Simulation summary

Calculations on a (112̄0)-oriented surface of BaSr₂Mg₂In₂ (R3̄m) (10.4 Å thick layer) with r2SCAN+SOC yield a workfunction of 3.1 eV. Calculations on YSO (Cmce) with DFT (PBEsol) yield a transverse elastic wave velocity in the polycrystal of 3.419 km/s and a Debye temperature from elastic constants of 449.5 K. With r2SCAN meta-GGA, we obtain for HfZrTi2As2 (I4mm) a lattice parameter along the a axis of 3.763 Å, a cell parameter along the c axis of 14.81 Å, a mass per unit volume of 8.164 g/cm^3, a mean nearest-neighbour distance of 2.703 Å and a shortest nearest-neighbor distance of 2.661 Å. Calculations on Ga substituting for Rh in SrRhPF (P4/nmm) (1 in 8) with DFT-LDA (remark: doubtful: it includes the strain energy of another functional's geometry) yield a substitutional energy of 1.6 eV. With DFT-LDA, we obtain for Cu₃ZnAl₂ (Imma) a density of states N(E) averaged over approximately EF ± 0.4 eV of 0.189 states/eV per atom. Calculations on MoRhCo₂ (P3m1) with DFT (PBEsol) yield a V/N of 13 Å3/atom. Calculations on Ta substituting for V in NiVO4 (Imma) (1 in 6) with optB88-vdW yield a total spin moment per cell of 5.96 Bohr magnetons and a largest on-site spin moment of 0.743 Bohr magnetons. With r2SCAN+D3(BJ), we obtain for a neutral vacant bromine site (Va_Br) in Cu₂TeBr₆ (R3̄) (36 atoms per supercell) an average outward displacement of the defect's nearest neighbors of 1.396 Å and a displacement d_max of the most displaced host atom of 1.673 Å. Calculations on a (110)-oriented surface of Ga₂NP (Pmc2₁) (9.1 Å thick layer) with HSE06 hybrid DFT yield a specific surface energy of 0.7 J/m^2. Calculations on tellurium-site antimony (Sb_Te) (site 2 of 5) in MgHg₅SeTe₅ (P1) (site fraction 1/15) with r2SCAN meta-GGA yield a lattice parameter along the a axis of 4.584 Å, a unit-cell edge length b of 9.177 Å, a cell parameter along the c axis of 10.22 Å, a ⟨dNN⟩ (dopant site, 4-fold coordination) of 2.725 Å and a relative change in volume per atom of -0.333 %. With PBEsol+DMFT, we obtain for a (010)-oriented surface of Mn₂Fe₃Al₃ (Immm) (5.9 Å thick layer) a max. long-lived d moment (PM state) of 1.656 Bohr magnetons, a maximum equal-time d-shell moment of 2.559 Bohr magnetons and a m*/m_band of 2.711. With r2SCAN-L, we obtain for a neutral vacant gallium site (Va_Ga) in Zr₂GaN (R3m) (28 atoms per supercell) a density of states N(E) averaged over approximately EF ± 0.4 eV of 0.487 states/eV per atom.